First-principles data

Compound & Case & Functional & Shortest Al-Si distance [Å] & Shortest Al-Ti distance [Å] & Bader charge of the Al solute [e] & Expansion normal to the boundary, relative to the clean one [Å] \\
\hline
Al replacing Si at the (131) twin boundary of C54-type TiSi$_{2}$ & 2.74 solute atoms per nm², with a the shortest axis and c the longest & DFT (r2SCAN) & 2.53 & 2.69 & 1.20 & 0.09 \\